| compound | system | theory | remark | result |
|---|---|---|---|---|
| amorphous SiO2 surface at a coverage of 4.1 OH per nm² | surface O atom (bonded to Si, and to Mo of the adsorbate; accepting 2 H bonds from O; 0.4 Å below the adsorbate-free surface's top heavy atom) beside reacted Mo(NMe2)4 (turned into C8H25MoN4 (with H from the slab, on O)), areal coverage of 0.69 per square nanometer | HSE06 ΔSCF on r2SCAN+rVV10 geometries | its lab check passed, but had no case like this; one small patch, and a learned potential made the glass; the surface is metastable, as it has a lower form; other products may be lower | oxygen 1s ionisation energy referred to the adsorbate-free surface's vacuum level after calibration against a single measured line 535.98 eV; ΔBE(O 1s) vs. the substrate peak -2.19 eV |
| reorganized amorphous Si3N4 surface with NH2 and NH terminations after HF adsorption to a coverage of 0.9 nm⁻² | surface area of 1.16 nm² per cell | rev-vdW-DF2//r2SCAN+rVV10 | a rebuilt layer, which a real surface needn't reach; one patch of a glass that a learned potential made | shift of the vacuum level from the unmodified surface, relative to the potential deep in the slab -0.18 eV |